Sn₂GeSeTe₂(112̄0) surface (P3m1, no. 156), d_slab = 4.3 Å by HSE06@PBE => electron affinity 3.65 eV
In2NP (P3m1), (11-20) surface, 7.8 Å film by PBE+D3 => electron affinity 4.69 eV
SnTiSr₂O₆(100) surface (I4/m, no. 87), d_slab = 11.2 Å by LDA => electron affinity 3.92 eV
LiBr, (001)-oriented film, thickness ≈ 14 Å, Ag substituted for the outermost Li by PBE+D3(BJ) => electron affinity 3.73 eV